TiHfN (space group Cmmm, #65)
functional: vdW-DF-cx
theoretical band gap: 0.00 eV